DFT results

| compound | symmetry | theory | free-carrier plasma frequency [eV] | RMS Fermi velocity [×10⁵ m/s] | ρ0λ product [×10⁻¹⁶ Ω m²] | lowest Drude plasma frequency [eV] | highest plasma frequency ωp in any direction [eV] | ρλ along the most favorable axis [×10⁻¹⁶ Ω m²] |
|---|---|---|---|---|---|---|---|---|
| La2SiP | Cmcm | r²SCAN+rVV10 | 2.28 | 3.60 | 35.0 | 1.62 | 2.86 | 22.5 |
| NiGa5 | I4/mcm | r²SCAN | 5.02 | 8.66 | 18.5 | 3.74 | 6.91 | 11.0 |